{"formula": "Mg₃SeO₆", "sg": "R3̄", "xc": "diffusion Monte Carlo on cohesion (with LDA's fixed nodes, against r2SCAN)", "diffusion Monte Carlo correction to the cohesive energy [eV per atom]": -0.12}
{"formula": "ZrSeS", "sg": "P3m1", "xc": "diffusion Monte Carlo on cohesion (with LDA's fixed nodes, against r2SCAN+rVV10)", "diffusion Monte Carlo correction to the cohesive energy [eV per atom]": -0.07}
{"formula": "Sc₂S₃", "sg": "Immm", "xc": "diffusion Monte Carlo on cohesion (with LDA's fixed nodes, against r2SCAN+rVV10)", "diffusion Monte Carlo correction to the cohesive energy [eV per atom]": -0.32}
{"formula": "antifluorite Be₂C", "xc": "diffusion Monte Carlo on cohesion (with LDA's fixed nodes, against r2SCAN+rVV10)", "diffusion Monte Carlo correction to the cohesive energy [eV per atom]": -0.41}